Calculated properties

When an O atom (bonded to 1 In, 1 Ga and 2 Zn; 3.01 Å from the defect) at an O vacancy holding one H (charge -1; as H on metal; the missing O was bonded to 1 In, 1 Ga and 1 Zn; nearest metals Ga at 1.8 Å, Zn at 2.1 Å, In at 2.6 Å, Zn at 2.7 Å and Zn at 3.3 Å) in InGaZnO4 in the amorphous phase is calculated with r2SCAN meta-GGA (remark: such values missed their lab check; a learned potential made the glass; it may ionize in a larger cell; metals trap two of the electrons, and in HSE06 such forms are almost never as stable as charge +1; includes a lasting rearrangement of the glass), the C_Q(¹⁷O) is -2.54 MHz and the asymmetry parameter of the nuclear quadrupole interaction is 0.81.